DFT results

r2SCAN+rVV10 run on hydroxylated monoclinic HfO2(001), with 7.6 bridging OH per nm², surface O atom (bonded to H and 2 Hf; accepting an H bond from O, donating an H bond to O; 0.2 Å below the adsorbate-free surface's top heavy atom) beside reacted hexafluoroacetylacetone (enol) (split into C5HF6O2 (on Hf) and H (on O)), coverage 0.95 per nm² (remark: other products may be lower) finished: d(O–H) = 0.99 Å, length of the shortest oxygen–hafnium bond = 2.13 Å, maximum O–Hf bond length = 2.14 Å, accepted H-bond length (H···acceptor, O donor) = 1.77 Å, H···O distance of the donated hydrogen bond = 1.66 Å